Computed values

Within DD-r2SCAN, a complex of silicon replacing gallium and an arsenic-site vacancy (SiGa–VAs) in gallium arsenide (GaAs) (total spin moment of 0 μB in the 0 charge state and 1 μB in the -1 charge state) (remark: the same atoms are lower as another defect; such values missed their lab check) is found to have a Franck–Condon relaxation energy in charge state 0 after a vertical transition from charge state -1 of 0.34 eV, a Huang–Rhys factor for lattice relaxation after the charge-state change -1 → 0, evaluated in charge state 0 of 29, a ħΩ (charge 0, 0/-1 configuration coordinate) of 11 meV, a Franck–Condon relaxation energy in charge state -1 after a vertical transition from charge state 0 of 0.51 eV, a Huang–Rhys factor for lattice relaxation after the charge-state change 0 → -1, evaluated in charge state -1 of 41 and a ħΩ (charge -1, 0/-1 configuration coordinate) of 12 meV.

the L12 Al3Sc(111) / 3.5 O atoms per nm² / L12 Al3Sc(111) junction (listed from the bottom up, close-packed rows parallel, the two leads aligned) was studied in r²SCAN (remark: an idealized interface), where its net Bader charge of the O normalized to interface area equals -6.3 e/nm².

the gas-phase dissociation SiCl(OH)2⁻ → SiCl(OH)⁻ + OH was studied in ωB97M-V//ωB97X-D3(BJ) (remark: not checked against measurements), where its D(0 K) equals 5.09 eV.

Within GGA-PBEsol, O in an interstitial site at the commensurate NiAl(110)/TaN(0001) interface, TaN in the WC-type structure with Ta termination (1 solute per 1.51 nm², 13:20 surface unit cell match, twist angle 16.1°, TaN strain 1.5% and -0.6%) (remark: the same calculation in r2SCAN missed its lab check; an idealized interface, with no sites tried inside the TaN; the conductor would break within itself first) is found to have a free-surface minus interface segregation energy per solute atom (Rice-Wang, negative = embrittling), with the solute on the TaN fracture surface of -2.48 eV.